crystal, method, nearest surface Ru distance from adsorbate C [Å], maximum C–C bond distance in the adsorbate [Å], longest intra-adsorbate C-H bond length [Å]
CH3CCHC/Ru(10-11) adsorption system, rev-vdW-DF2, 2.07, 1.51, 1.12